DFT results

When the reaction O-SiMe3* + AlMe3 → O-AlMe2* + SiMe4 (inhibitor's displacement; following O-H* + SiMe3(NMe2) → O-SiMe3* + HNMe2; the grafted Si is bonded to one O of the surface) on α-cristobalite SiO$_{2}$(101) terminated by 4.9 non-geminal single silanol groups per nm² (1.63 nm² cell) is calculated with RPBE//r2SCAN+rVV10 (remark: not checked against measurements), the E$_{a}$ (relative to the adsorbed state) is 2.58 eV, the ΔE‡ measured from the infinitely separated reactants is 2.48 eV and the reverse barrier from the adsorbed products is 2.93 eV.
We ran RPBE//r2SCAN+rVV10 on the etch step (*Si)2(*SiF)SiF + HF(g) → (*Si)2SiF2 + *SiHF (HF breaking the Si-Si dimer bond; biaxially strained by +2%) on fluorine-passivated Si(100)-2×1 surface with one fluorine atom on each dimer atom (1.23 nm² cell) (remark: r2SCAN+rVV10 missed its lab check on barriers) and found that its forward barrier from the adsorbed state is 1.40 eV, its transition-state energy minus the sum of the isolated reactant energies is 1.47 eV, its back-reaction barrier is 2.52 eV and its overall energy barrier (largest rise from any state to a later one) is 1.47 eV.